First-principles data

We ran LDA on InB₃P₄ (space group P3m1) and found that its density of states within about 0.2 eV of the Fermi energy is 0.178 states/eV per atom.
When Bi2Te3-type indium(III) telluride (space group R-3m) (ε_[11-20] = +2.25%, uniaxial) is calculated with rVV10, the density of states within about 0.2 eV of the Fermi energy is 0.320 states/eV per atom, the E_strain is 2.313 meV atom⁻¹ and the uniaxial stress (+ tensile, − compressive) is 0.997 GPa.
We ran rev-vdW-DF2 on ZrSnTe₄ (space group Imm2) and found that its density of states within about 0.2 eV of the Fermi energy is 0.348 states/eV per atom.
When V3Pt (space group Pm-3m) is calculated with LDA, the density of states within about 0.2 eV of the Fermi energy is 1.565 states/eV per atom and the average vF is 2.773 10⁵ m/s.
We ran r2SCAN on Ru3Ni (space group P4/mmm) and found that its density of states within about 0.2 eV of the Fermi energy is 1.309 states/eV per atom and its average vF is 3.972 10⁵ m/s.
When Zr₂PtNi (space group Amm2) is calculated with GAM (remark: doubtful: it relaxed to a cell whose proportions differ from the given one's by over 8%), the density of states within about 0.2 eV of the Fermi energy is 1.022 states/eV per atom and the average vF is 2.193 10⁵ m/s.
When γ-Nb4N3 (space group I4/mmm) (+1.5% uniaxial strain along [110]) is calculated with PBEsol, the density of states within about 0.2 eV of the Fermi energy is 0.411 states/eV per atom, the E_strain is 2.779 meV atom⁻¹ and the uniaxial stress (+ tensile, − compressive) is 5.330 GPa.
When Ti₂CSb (space group P6₃/mmc) is calculated with PBEsol, the density of states within about 0.2 eV of the Fermi energy is 0.666 states/eV per atom, the G_Hill is 62.94 GPa, the E_Hill is 165.8 GPa, the c11 is 217.9 GPa, the c12 is 152.0 GPa and the c13 is 92.77 GPa.